Calculated properties

formula	case	functional	remark	C 1s core-level shift (CLS) referenced to C with 3 H and one In as bonded neighbors in the free TMIn molecule [eV]	initial-state part of the C 1s shift (relative to C bonded to 3 H and In in gaseous InMe3) [eV]	final-state (screening) part of the C 1s shift (relative to C bonded to 3 H and In in gaseous InMe3) [eV]
OH-terminated α-cristobalite SiO₂(101) bearing 4.9 single Si–OH groups per square nanometer	C atom (bonded to 3 H and In; one of 3 alike) of intact adsorbed InMe3, θ = 0.61 nm⁻²	r2SCAN ΔSCF on r2SCAN+rVV10 geometries	not checked against measurements	-0.76	-0.02	-0.74